Formula; Space group; System; Theory; VBM depth below vacuum [eV]; experiment
BiSbTe3; R3m; two-dimensional structure, 3-layer; PBE+D3; 4.78; -
Li3Cl2I(100) surface; I4/mmm; 7.8 Å thin film; hybrid DFT (HSE06); 5.86; -
disilicon dinitride oxide (Si2N2O); Cmc2_1; (010) facet, 5.5 Å thin film; HSE06@PBE; 7.30; -
rutile germanium dioxide(001) surface; -; 7.2 Å thin film; rSCAN; 7.47; -
tetragonal bismuth oxybromide; -; two-dimensional structure, 2-layer; HSE06@PBE; 7.76; BiOBr (P4/nmm): ionisation energy = 5.94 eV (as-prepared powder, UPS)
ordered GaAs0.5Sb0.5(11-20) surface; R3m; 6.3 Å thin film; DFT (r2SCAN); 4.98; -
InAlO3(10-10) surface; P6_3/mmc; 8.5 Å thin film; PBE+D3; 5.70; -
Mg2SnS3(10-10) surface; P-3m1; 9.8 Å thin film; optB86b-vdW; 4.42; -
diamond cubic Si; Fd-3m; (001) surface, 20.4 Å film, hydrogen-capped; DFT (PBE); 4.75; -
lithium gallium selenide (LiGaSe2); R3m; (11-20) facet, 8.1 Å thin film; DFT (PBE); 5.75; -
HfSnS4; Imma; (110) surface, 7.7 Å film; DFT (r2SCAN); 6.42; -
cadmium tin phosphide (CdSnP2); R3m; (11-20) facet, 8.3 Å thin film; DFT (PBEsol); 5.14; -
GaAlAs2; P3m1; (11-20) surface, 8.0 Å film; DFT (r2SCAN); 5.62; -
tungsten sulfoselenide (WSeS); C2/m; two-dimensional structure, 2-layer; r²SCAN+D3(BJ); 5.27; -
Si4H; -; two-dimensional structure, outermost H replaced by F; HSE06@PBE; 6.91; -
bismuth oxyselenide (Bi2O2Se); I4/mmm; (101) facet, 11.1 Å thin film; PBE+D4; 4.54; Bi2O2Se (I4/mmm): ionisation energy = 5.1 eV (n-type, valence band level)